Simulation summary

[r2SCAN meta-GGA] monoclinic Y2OS2 (space group P21/c, monoclinic): 46 component of the elastic stiffness tensor in Voigt notation = -1.1 GPa
[r2SCAN+rVV10] monoclinic CH8BeF4LiNO (space group P21/c, monoclinic): 46 component of the elastic stiffness tensor in Voigt notation = -2.7 GPa
[r2SCAN meta-GGA] orthorhombic CaYZn4 (space group Immm, orthorhombic): 11 component of the elastic stiffness tensor in Voigt notation = 131 GPa, 12 component of the elastic stiffness tensor in Voigt notation = 40.5 GPa, 13 component of the elastic stiffness tensor in Voigt notation = 42.0 GPa, 22 component of the elastic stiffness tensor in Voigt notation = 71.0 GPa, 23 component of the elastic stiffness tensor in Voigt notation = 38.3 GPa, 33 component of the elastic stiffness tensor in Voigt notation = 127 GPa
[r2SCAN meta-GGA] monoclinic Y5BiP6 (space group C2/m, monoclinic): 44 component of the elastic stiffness tensor in Voigt notation = 74.9 GPa, 55 component of the elastic stiffness tensor in Voigt notation = 74.9 GPa, 66 component of the elastic stiffness tensor in Voigt notation = 61.1 GPa, 15 component of the elastic stiffness tensor in Voigt notation = -19.3 GPa, 25 component of the elastic stiffness tensor in Voigt notation = 19.5 GPa, 35 component of the elastic stiffness tensor in Voigt notation = -0.1 GPa